{"compound": "SnGeO4", "space_group": "Imm2", "method": "rigid-ion Morse (force field)", "energy difference ΔE with respect to the Cmmm ordered configuration [meV atom⁻¹]": 8.312}